Simulation summary

Crystal, System, Method, Remark, Result
"amorphous multicomponent oxide with In, Ga and Zn cations in a mole ratio of 3:2:1", "O atom (bonded to 4 In; 3.11 Å from the defect) at an O vacancy holding one H (charge -1; as H on metal; the missing O was bonded to 2 In and 1 Ga; nearest metals Ga at 1.9 Å, In at 2.3 Å, In at 2.3 Å, In at 3.3 Å and In at 3.5 Å)", HSE06 on r2SCAN geometries, "such values missed their lab check; a learned potential made the glass; it may ionize in a larger cell; metals trap two of the electrons, and in HSE06 such forms are almost never as stable as charge +1", oxygen-17 quadrupolar coupling C_Q 2.45 MHz
a-InGaO (In:Ga = 1:2), "O atom (bonded to 1 In and 2 Ga; 3.72 Å from the defect) at interstitial H (charge +1; as a hydroxyl; nearest metals Ga at 2.3 Å, Ga at 2.4 Å, In at 2.8 Å, Ga at 3.0 Å and Ga at 3.0 Å)", DFT (r2SCAN), "not checked against measurements; a learned potential made the glass; without the cell's charged background, about 0.2 eV higher per unit of positive charge; with the core hole its sign may differ", initial-state O 1s core-level shift (CLS) from the mean O binding energy in the defect-free film -0.26 eV; initial-state O 1s core-level binding energy shift relative to the same atom in the defect-free structure 0.01 eV
4H-silicon carbide, "P-F pair (P_{Si}–F_{i}), 4H polytype, charge +1, spin 1/2, on the quasi-cubic site of Si, about C1 symmetry, nucleus: Si with 4 C at 1.87 to 1.89 Å, 4.39 Å from the atom with the most spin", PBEsol on HSE06 geometries, this charge is never the stable one; the isotropic part lacks core polarization, isotropic hyperfine constant a(²⁹Si) -15.8 MHz; anisotropic HF interaction constant b for ²⁹Si (defined by A∥ = a + 2b) -3.04 MHz
a-GaZnO (Ga:Zn = 5:1), "O atom (bonded to 2 Ga and 1 Zn; 3.57 Å from the defect) at interstitial H (charge -1; as a hydroxyl; nearest metals Ga at 2.3 Å, Ga at 2.6 Å, Ga at 2.7 Å, Zn at 3.0 Å and Ga at 3.2 Å)", LAK on r2SCAN geometries, such values missed their lab check; a learned potential made the glass; metals trap two of the electrons; includes a lasting rearrangement of the glass, oxygen-17 quadrupolar coupling C_Q 5.31 MHz